DFT results

* wurtzite AlN with B on 8.33% of the cation sites, (0001) film at -2% biaxial strain, one quasi-random Al44B4N48 cell, uniform polarization reversal through the layered hexagonal structure: DFT-PBEsol (remark: not checked against measurements) switching barrier 502.0 meV per formula unit, energy of the reversed state relative to the start, with the dopants left in place 0.0 meV per formula unit
* HfO₂, polar orthorhombic phase (Pca21), (001) film at 0% biaxial strain, uniform polarization reversal with the polar and spacer layers swapping roles: DFT (LDA) (remark: not checked against measurements) switching barrier 83.2 meV per formula unit, spontaneous polarization (half the charge switched along c) 56.8 μC/cm²